First-principles data

Crystal & Method & Remark & log10(k_rev/s⁻¹) at 300 °C, per site at unit coverages \\
\hline
the reaction SiHI2* → SiHI* + I* on Si-terminated HfSi(210) (axes b < c < a) & harmonic transition-state theory on optB88-vdW//rev-vdW-DF2 & the same calculation in rev-vdW-DF2 missed its lab check on barriers & 9.7 \\